First-principles data

PET-OMat-S (machine-learned potential) gives Ba2CuWSe6 (I4/m) a G$_{Hill}$ of 11.90 GPa, an isotropic Young's modulus in the Voigt–Reuss–Hill (VRH) scheme of 32.82 GPa, an elastic constant C$_{11}$ of 103.7 GPa, an elastic constant C$_{12}$ of 37.13 GPa, an elastic constant C$_{13}$ of 28.47 GPa and an elastic constant C$_{33}$ of 47.23 GPa.
PET-OMat-S (machine-learned potential) predicts that Ga$_{3}$SbAs$_{2}$ (I-4m2) has an elastic constant C$_{44}$ of 42.92 GPa, a VRH Poisson's ratio of 0.241, a Vickers hardness (empirical model) of 5.018 GPa, a longitudinal sound speed in the polycrystalline material of 4.349 km/s, a polycrystalline shear wave velocity of 2.540 km/s and an elastic Debye temperature θ$_{D}$ of 283.7 K.
TPSS gives MnGa$_{2}$SiO$_{6}$ (P-6m2) (P = 9 GPa) a calculated electronic band gap of 0.00 eV.
r²SCAN predicts that a sheet of W3S5Se (+2.25% uniaxial strain along a shortest lattice vector, other dimensions held) has a strain energy E$_{s}$ of 6.529 meV/atom and a uniaxial membrane stress (negative in compression) of 3.130 N/m.
MACE-MPA-0 (machine-learned potential) predicts that Ru3Rh (P-6m2) has a G$_{Hill}$ of 191.8 GPa, an isotropic Young's modulus in the Voigt–Reuss–Hill (VRH) scheme of 483.6 GPa, an elastic constant C$_{11}$ of 642.1 GPa, an elastic constant C$_{12}$ of 206.3 GPa, an elastic constant C$_{13}$ of 188.0 GPa and an elastic constant C$_{33}$ of 584.8 GPa.
GLLB-SC predicts that quartz (SiO$_{2}$) (P3$_{2}$21) (+1% [0001] uniaxial strain) has an electron effective mass of 0.55 m0. As measured, SiO2 (amorphous) has an electron mass of 0.5 m_e (film, tunnelling effective mass, thermally grown thin oxide, Fowler-Nordheim tunnelling).
LDA predicts that Si$_{3}$C (P-4m2) ((001)-plane biaxial strain: +3.6%, cell clamped out of plane) (remark: without LO-TO splitting) has a top zone-centre optical mode of 590 cm-1.
LDA gives VBO$_{3}$ (R-3c) (cell parameters taken from AlBO$_{3}$) a calculated electronic band gap of 0.00 eV.
GGA-PBEsol gives fluorite-type NiSi$_{2}$ (-1.5% [001] uniaxial strain) a N(E) within ~0.2 eV of E$_{F}$ of 0.298 states/eV per atom, a Fermi-surface average of v$_{F}$ of 6.569 10⁵ m/s, a strain energy E$_{s}$ of 0.693 meV/atom and a uniaxial stress (tension positive) of -1.333 GPa.
GGA-PBE gives Zn5HgSe2Te4 (P3m1) a lowest zone-center optical phonon frequency (negative if imaginary) of 19.71 cm-1.
PET-OMat-S (machine-learned potential) gives NaLiSb$_{2}$F$_{12}$ (R-3m) (biaxial ε$_{∥}$ = -0.8%, (10-10) plane) a strain energy E$_{s}$ of 0.269 meV/atom and a mean biaxial stress (tension positive) of -0.313 GPa.
PET-OMat-S (machine-learned potential) gives CuAlCr$_{4}$S$_{8}$ (F-43m) (biaxial ε$_{∥}$ = -1%, (111) plane) a mean atomic volume of 17.4 Å^3/atom.